Computed values

Crystal, Symmetry, Functional, Remark, Energy of mixing from CdSe and MgSe in the P3121 structure [meV/atom]
Mg5CdSe6, "C2/m, #12", GAM, doubtful: it includes the strain energy of another functional's geometry, 26.82